1. Sr2NiPdSe4 (space group C2/m): PBEsol mixing enthalpy with respect to Cmcm SrPdSe₂ and Cmcm SrNiSe₂ 4.134 meV/atom